{"formula": "MgPd2Ga", "sg": "P4/mmm", "case": "neutral Mg vacancy, 32-atom cell, from the pure elements", "xc": "r2SCAN meta-GGA", "E_form [eV]": 1.73}
{"formula": "Hf2ZrN", "sg": "Pnna", "case": "neutral N vacancy, 32-atom cell, from the pure elements", "xc": "r²SCAN+SOC", "remark": "doubtful: it includes the strain energy of another functional's geometry", "E_form [eV]": 4.20}
{"formula": "VFe4Ga3", "sg": "I4/mmm", "case": "neutral Ga antisite on the Fe site, 32-site supercell, all Δμ = 0 relative to the elemental phases", "xc": "SevenNet-0 (machine-learned potential)", "E_form [eV]": 0.92}
{"formula": "Ti4CrPd3", "sg": "P4/mmm", "case": "neutral Pd-site vacancy (13-fold site), 32-site supercell, all Δμ = 0 relative to the elemental phases", "xc": "r²SCAN+rVV10", "E_form [eV]": 2.45}
{"formula": "ScRhZn4", "sg": "F-43m", "case": "neutral interstitial B, 24-site supercell, all Δμ = 0 relative to the elemental phases", "xc": "PET-MAD-S 1.6 (machine-learned potential)", "remark": "doubtful", "E_form [eV]": 2.06}
{"formula": "LaZrGe", "sg": "P4/nmm", "case": "neutral La interstitial, 24-site supercell, all Δμ = 0 relative to the elemental phases", "xc": "HSE06 hybrid DFT", "remark": "doubtful: it includes the strain energy of another functional's geometry", "E_form [eV]": 1.88}
{"formula": "La4AsTe3", "sg": "R-3m", "case": "neutral Te vacancy (site 2 of 2), 32-atom cell, from the pure elements", "xc": "DFT (PBEsol)", "E_form [eV]": 3.99}
{"formula": "SnPt3SSe7", "sg": "P3m1", "case": "neutral interstitial O, 48-site supercell, all Δμ = 0 relative to the elemental phases", "xc": "MACE-MPA-0 (machine-learned potential)", "remark": "doubtful: it includes the strain energy of another functional's geometry", "E_form [eV]": -0.28}
{"formula": "Y3Fe4Si4", "sg": "I-43m", "case": "neutral Y-site vacancy, 33-site supercell, all Δμ = 0 relative to the elemental phases", "xc": "WC", "remark": "doubtful: it includes the strain energy of another functional's geometry", "E_form [eV]": 3.70}
{"formula": "PdF5", "sg": "C2/c", "case": "neutral interstitial H, 36-atom cell, Pd-rich growth conditions", "xc": "MACE-MPA-0 (machine-learned potential)", "remark": "doubtful: it includes the strain energy of another functional's geometry", "E_form [eV]": -3.03}
{"formula": "Ga6AlPAs6", "sg": "R3m", "case": "neutral interstitial Cu, 42-site supercell, all Δμ = 0 relative to the elemental phases", "xc": "r²SCAN+D3(BJ)", "remark": "doubtful: it includes the strain energy of another functional's geometry", "E_form [eV]": 2.19}
{"formula": "Mg8Rh2Au", "sg": "P-1", "case": "neutral interstitial N, 33-site supercell, all Δμ = 0 relative to the elemental phases", "xc": "r2SCAN meta-GGA", "E_form [eV]": -0.40}
{"formula": "Sr3Ga2As4", "sg": "C2/c", "case": "neutral Ga-site vacancy, 36-site supercell, all Δμ = 0 relative to the elemental phases", "xc": "HSE06 hybrid DFT", "remark": "doubtful: it includes the strain energy of another functional's geometry", "E_form [eV]": 3.16}
{"formula": "In5Ga3Se5S3", "sg": "P3m1", "case": "neutral S-on-Ga antisite (site 3 of 3), 48-atom cell, from the pure elements", "xc": "SevenNet-0+D3(BJ) (machine-learned potential)", "E_form [eV]": 1.81}
{"formula": "Ba2Pd6SiP", "sg": "R-3m", "case": "neutral interstitial C, 30-site supercell, all Δμ = 0 relative to the elemental phases", "xc": "SevenNet-0 (machine-learned potential)", "E_form [eV]": 1.70}
{"formula": "Ge2Sb4STe7", "sg": "Pm", "case": "neutral Ge interstitial, 28-atom cell, from the pure elements", "xc": "r2SCAN meta-GGA", "remark": "doubtful: it includes the strain energy of another functional's geometry", "E_form [eV]": 1.95}